## MgMnPdPt (I-4m2)
DFT (r2SCAN) results
theoretical bandgap: 0.00 eV

## YIrAl11 (C2/m)
DFT (r2SCAN) results
σ_abs/V for a small spherical nanoparticle in water at λ = 400–700 nm: 9.2 μm²/μm³
σ_abs/V for a small spherical nanoparticle in water at λ = 700–1350 nm: 2.3 μm²/μm³